r²SCAN, harmonic predicts that cubic Pd3SnH (space group Pm-3m) (element: Pd) has a single-axis r.m.s. atomic displacement √⟨u²⟩ of Pd at T = 298 K (r2SCAN meta-GGA) of 0.101 Å.